* AlMnOs2 (space group Fm-3m): r2SCAN meta-GGA volume 13.3 Å³/atom
* CeRb2Te3 (space group C2/m): r²SCAN+rVV10 volume 40.6 Å³/atom
* Mo2CaB6 (space group Immm): r2SCAN meta-GGA volume 10.4 Å³/atom
* AuMnF6 (space group C2/c): r²SCAN+U volume 13.5 Å³/atom
* MoCdF6 (space group R-3): r²SCAN+U volume 14.8 Å³/atom
* SrPb(OH)2Br2 (space group Cm): r2SCAN meta-GGA volume 19.6 Å³/atom
* C14H11N2NdO11 (space group P-1): r²SCAN+rVV10 volume 9.8 Å³/atom
* InNb2Ti2 (space group C2/m): r2SCAN meta-GGA volume 18.5 Å³/atom
* TiV3Sb2(PO4)6 (space group P1): r²SCAN+U volume 13.2 Å³/atom
* ScMnCo (space group Imma): r2SCAN meta-GGA volume 15.0 Å³/atom
* Rb3La2YO6 (space group C2/m): r2SCAN meta-GGA volume 18.9 Å³/atom
* In2PdCe (space group Cmcm): r2SCAN meta-GGA volume 23.3 Å³/atom